formula & symmetry & functional & calculated excess of the least direct gap over the band gap by DD-RSH-CAM [eV] \\
\hline
Al$_3$PSe$_3$ & Pc, No. 7 & DD-RSH-CAM with spin-orbit coupling & 0.00 \\
NaBeN & P6$_3$/mmc, No. 194 & DD-RSH-CAM & 0.00 \\
TlPbCl$_3$ & Cmcm, No. 63 & DD-RSH-CAM with spin-orbit coupling & 0.19 \\
scheelite-type NaIO$_4$ & - & DD-RSH-CAM with spin-orbit coupling & 0.00 \\
Li$_2$CdGeSe$_4$ & I$\bar{4}$2m, No. 121 & DD-RSH-CAM with spin-orbit coupling & 0.00 \\
Sr$_6$N$_3$ICl$_2$ & P$\bar{3}$m1, No. 164 & DD-RSH-CAM with spin-orbit coupling & 0.08 \\
vacancy-ordered double perovskite Rb2SnCl6 & Fm-3m & DD-RSH-CAM with spin-orbit coupling & 0.00 \\
rock-salt AgCl & Fm-3m & DD-RSH-CAM with spin-orbit coupling & 1.90 \\
ZnSO$_4$ & I$\bar{4}$, No. 82 & DD-RSH-CAM with spin-orbit coupling & 0.46 \\
NaLu$_2$AuO$_4$ & R$\bar{3}$m, No. 166 & DD-RSH-CAM with spin-orbit coupling & 0.08 \\
CsRbLu$_2$O$_4$ & Pnma, No. 62 & DD-RSH-CAM with spin-orbit coupling & 0.00 \\
Ca$_2$PbCl$_6$ & P$\bar{6}$, No. 174 & DD-RSH-CAM with spin-orbit coupling & 0.00 \\
chalcopyrite CdGeP$_2$ & I$\bar{4}$2d, No. 122 & DD-RSH-CAM with spin-orbit coupling & 0.00 \\
Na2GeP2Se6 & C2/m & DD-RSH-CAM with spin-orbit coupling & 0.25 \\
CaZn2P2 & P-3m1 & DD-RSH-CAM with spin-orbit coupling & 0.53 \\
SrSiF$_6$ & F$\bar{4}$3m, No. 216 & DD-RSH-CAM with spin-orbit coupling & 0.00 \\
LiH & Fm-3m & DD-RSH-CAM & 0.00 \\
Ba3GaGeH5 & R3m & DD-RSH-CAM with spin-orbit coupling & 0.03 \\
CsAcSiS$_4$ & P2$_1$2$_1$2$_1$, No. 19 & DD-RSH-CAM with spin-orbit coupling & 0.01 \\
Ba$_2$SiP$_4$ & I$\bar{4}$2d, No. 122 & DD-RSH-CAM with spin-orbit coupling & 0.42 \\
Bi$_2$SeS$_2$ & P$\bar{3}$m1, No. 164 & DD-RSH-CAM with spin-orbit coupling & 0.00 \\
CsAlS2 & P-43m & DD-RSH-CAM with spin-orbit coupling & 0.00 \\
RaBaSiSeS₃ & Pnma, #62 & DD-RSH-CAM with spin-orbit coupling & 0.00 \\
TlCdO$_2$Cl & C2/m, No. 12 & DD-RSH-CAM with spin-orbit coupling & 0.43 \\